compound  symmetry  system  functional  result
RuSi0.233Al0.767  Pm-3m  random alloy  r2SCAN  volume 13.0 Å³ per atom
GeSiS4  I-4  Mn on Ge's site  r²SCAN with HSE06 band edges  transition level above valence band (+1/0) 0.76 eV; transition level below conduction band (+1/0) 2.82 eV; transition level above valence band (0/-1) 1.47 eV; transition level below conduction band (0/-1) 2.11 eV; transition level above valence band (-1/-2) 2.54 eV; transition level below conduction band (-1/-2) 1.04 eV
BaVO2(PO4)  P21/c  (10-2) surface, ending in O over O  r2SCAN  surface energy 0.46 J/m²
TlCuHfS3  Cmcm  (010) slab, Tl-terminated, with 2 S beneath, from the bulk band edges  HSE06  electron affinity 2.74 eV